At the PET-OMat-S (machine-learned potential) level, SnRhU [P$\bar{6}$2m] shows an atomic volume of 21.2 Å^3/atom. At the PBEsol+DMFT level, VHf$_{6}$As$_{2}$ [P$\bar{6}$2m] shows a calculated energy gap of 0.00 eV. At the r2SCAN meta-GGA level, a (010)-oriented surface of AlCa$_{2}$GeAs [P2$_{1}$/m] (thickness t = 16.9 Å) shows a valence band maximum below the vacuum level of 3.79 eV. At the PET-OMat-S (machine-learned potential) level, Sc$_{6}$Te$_{4}$S [C2/m] shows an atomic volume of 24.9 Å^3/atom.